Simulation summary

Crystal & Case & Method & Remark & Peak cross-section of the O K-edge absorption (1st of 3 peaks) [Mb] & Peak cross-section of the O K-edge absorption (2nd of 3 peaks) [Mb] & Peak cross-section of the O K-edge absorption (3rd of 3 peaks) [Mb] \\
\hline
amorphous InGaZnO$_4$ cooled from the melt at 270 K/ps & O atom (of a hydroxyl; neighbours Zn at 2.09 Å (which has 4 O), In at 2.18 Å (5 O), In at 2.23 Å (5 O); H at 1.027 Å; 1.03 Å from the defect) at interstitial H (charge +1; as a hydroxyl; nearest metals In at 2.4 Å, In at 2.6 Å, Zn at 2.8 Å, Zn at 2.8 Å and Ga at 2.8 Å), 1 eV line broadening, absolute energy scale set by the measured peak of ZnO & r2SCAN with a full core hole & not checked against measurements; a learned potential made the glass & 0.69 & 1.03 & 0.43 \\